Computed values

Task: estimate the r2SCAN result for F at the symmetric [1-210] tilt grain boundary with (10-12) boundary plane in hcp Ru (on a Ru site at a distance of 2.3 Å from the grain boundary plane, 1 solute atom per 0.69 nm² of boundary) (remark: this method missed its lab check).
Answer: segregation energy from a substitutional site in bulk Ru (negative if bound) -0.53 eV

Q: What does RPBE give for Mn at the coincidence interface of Ru(0001) with Ti-terminated TiN(111) (one solute atom per 1.01 nm², matched at 16:13 surface cells, rotated by 13.9°, TiN strained by 0.3% and 0.3%) (remark: not checked against measurements; an idealized interface, with no sites tried inside the TiN)?
A: The segregation energy from a substitutional site in bulk Ru (negative if bound) (most stable site) is -0.10 eV.